With VASP (PBEsol with hybrid band edges), we obtain for Al-doped 4H-SiC (10^19.6 cm⁻³) grown at 1700 °C with an anion share of 0.8 a common logarithm of the number of holes per cubic centimeter of 17.08, an acceptor binding energy of 0.354 eV, a common logarithm of the solubility per cubic centimeter of 19.60 and a solute supersaturation Δμ of -0.00187 eV.
With VASP (PBEsol with hybrid band edges), we obtain for WSe2 containing 10^19.3 Ta atoms/cm³, grown at 600 °C and anion richness 0.5 (0 = anion-poor, 1 = anion-rich) a common logarithm of the number of holes per cubic centimeter of 18.30, an acceptor binding energy of 0.158 eV, a common logarithm of the solubility per cubic centimeter of 20.40 and a solute supersaturation Δμ of -0.441 eV.
With HSE06 defect energies with mass action, we obtain for WS2, doped with 10^20.5 cm⁻³ Nb, grown at 1100 °C with anion share 0.77 a common logarithm of the number of holes per cubic centimeter of 20.50 and a solute supersaturation Δμ of -0.0977 eV.
Calculations on SnS containing 10^16.3 Na atoms/cm³, grown at 400 °C and anion richness 1 (0 = anion-poor, 1 = anion-rich) with our DFT code (r2SCAN) yield a common logarithm of the number of holes per cubic centimeter of 19.78, an acceptor binding energy of 0.00141 eV and a solute supersaturation Δμ of -0.657 eV.
With VASP (PBEsol with hybrid band edges), we obtain for GaAs containing 10^17.4 Mg atoms/cm³, grown at 600 °C and anion richness 0.5 (0 = anion-poor, 1 = anion-rich) a common logarithm of the number of holes per cubic centimeter of 17.36, a log₁₀ of the concentration of compensating charges in cm⁻³ of 12.82 and a solute supersaturation Δμ of -0.174 eV.
Calculations on ZnTe containing 10^17.5 As atoms/cm³, grown at 320 °C and anion richness 0 (0 = anion-poor, 1 = anion-rich) with HSE (33% exact exchange) defect energies in mass action yield a common logarithm of the number of holes per cubic centimeter of 17.41, a common logarithm of the solubility per cubic centimeter of 17.02 and a solute supersaturation Δμ of 0.110 eV.
Calculations on GaAs containing 10^19.83 Be atoms/cm³, grown at 875 °C and anion richness 0.6 (0 = anion-poor, 1 = anion-rich) with VASP (PBEsol with hybrid band edges) yield a common logarithm of the number of holes per cubic centimeter of 19.83, an acceptor binding energy of 0.0202 eV, a common logarithm of the solubility per cubic centimeter of 20.33 and a solute supersaturation Δμ of -0.193 eV.
With HSE (33% exact exchange) defect energies in mass action, we obtain for CuI–40% CuBr solid solution with 10^18.5 cm⁻³ Li doping, grown at 200 °C (anion share 0.8) a common logarithm of the number of holes per cubic centimeter of 19.37.
With HSE (25% exact exchange in Si, 33% in Ge) defect energies with mass action, we obtain for Ge:Ga ([Ga] = 10^20.07 cm⁻³) grown at 800 °C a common logarithm of the number of holes per cubic centimeter of 20.07.
With our DFT code (r2SCAN), we obtain for GaSb containing 10^20.7 Zn atoms/cm³, grown at 700 °C and anion richness 0.85 (0 = anion-poor, 1 = anion-rich) a common logarithm of the number of holes per cubic centimeter of 20.70, an acceptor binding energy of 0.0106 eV and a common logarithm of the solubility per cubic centimeter of 20.81.
With our DFT code (r2SCAN), we obtain for BAs containing 10^19 Be atoms/cm³, grown at 900 °C and anion richness 0 (0 = anion-poor, 1 = anion-rich) a common logarithm of the number of holes per cubic centimeter of 19.00, an acceptor binding energy of 0.0464 eV and a solute supersaturation Δμ of -0.247 eV.